Calculated properties

Compound & Symmetry & Case & Theory & Workfunction [eV] \\
\hline
L12 Ru₃Nb & - & (110) surface plane, NbRu-terminated, with 2 Ru beneath & r2SCAN & 4.1 \\
Bi₄HfScCa₂ & P2/m & (10-1) surface plane, Bi-terminated, with CaSc beneath & r²SCAN+rVV10 & 4.5 \\
SrCu4SbP2 & P4/mmm & (102) surface, ending in Cu over P & r2SCAN & 4.3 \\
Au₂Zr & I4/mmm & (101) surface plane, terminated by half a plane of Au, with Au beneath & r2SCAN & 4.7 \\
beta-FeTiH & Pmma & (101) surface plane, H-terminated, with Fe beneath & r2SCAN & 4.1 \\
beta-CuPd & - & (100) surface plane, Pd-terminated, with Cu beneath & r2SCAN & 4.7 \\
ZnCu₂GeTe₃S & Cm & (110) surface plane, terminated by half a plane of Te, with Cu beneath & r²SCAN+rVV10 & 5.3 \\
Y₅Sb₃ & P6₃/mcm & (10-11) surface plane, terminated by 2 Y, with Sb beneath & r²SCAN+rVV10 & 3.0 \\
β-V₂O₅P & I4₁/amd & (110) surface plane, V₂O₄-terminated, with OP beneath & r2SCAN & 3.8 \\
Ag₃Pt & Pm-3m & (110) surface plane, PtAg-terminated, with 2 Ag beneath & r2SCAN & 4.6 \\
WVP₄ & Cm & (001) surface plane, terminated by half a plane of P, with V beneath & r2SCAN & 4.4 \\
VRh & P4/mmm & (001) surface, ending in Rh over V & r2SCAN & 4.5 \\